Simulation summary

Formula & Case & Method & Remark & Result \\
\hline
V_C near the interface of SiO$_2$ on the polar faces of 4H-SiC, model 3 & in 4H-SiC at a depth of 1.2 Å from its Si-face (0001) interface with SiO$_2$ (no. 1), 4 Si in the site's first shell & r²SCAN & one site in one model; the defect moves or rebonds away from this site; the same calculation in HSE06 missed its lab check & spacing of the (q/q−1) and (q+1/q) charge transition levels, U_eff = ε(q/q−1) − ε(q+1/q), at q = +1 -0.22 eV; spacing of the (q/q−1) and (q+1/q) charge transition levels, U_eff = ε(q/q−1) − ε(q+1/q), at q = 0 1.47 eV \\
reaction of RhHCl$_2$ with H$_2$ to form RhH$_2$Cl and HCl in the gas phase & - & collision-limit rate theory on CCSD(T)//ωB97X-D3(BJ) & the same calculation in ωB97M-V missed its lab check on rates; no saddle was found, and the real rate may be far lower; a large T1 diagnostic; one step's saddle wasn't found in DFT; the pair may lose H2 instead; needs a change of spin, so may be far slower & log10 k (upper bound, k in cm³ molecule⁻¹ s⁻¹, singlet path, high-pressure limit, 100 °C) -10.1; log10 k (upper bound, k in cm³ molecule⁻¹ s⁻¹, singlet path, high-pressure limit, 200 °C) -9.8; log10 k (upper bound, k in cm³ molecule⁻¹ s⁻¹, singlet path, high-pressure limit, 300 °C) -9.6; log10 k (upper bound, k in cm³ molecule⁻¹ s⁻¹, singlet path, high-pressure limit, 400 °C) -9.5 \\